Computed values

DD-r²SCANH run on ScInN2 [P-4m2], C substituting for N, 1 in 16 finished: theoretical widest gap near the Fermi level = 2.041 eV, theoretical gap between filled and empty levels = 2.041 eV, net spin moment of the cell = 1 μB, largest spin moment on one atom = 0.620 μB
LAK run on tellurium dioxide(100) [Ima2], 10.4 Å thick layer (remark: doubtful: the cells may differ in a second way, such as a distortion that only some of them made, so their differences needn't come from the stated change) finished: ionization energy = 6.98 eV
r2SCAN run on PtSc6Se2(10-10) [P-62m], 12.9 Å thick layer finished: work function = 3.31 eV
BEEF-vdW run on Sn3MnV2Si3 [C2] finished: net moment = 0.11 μB/atom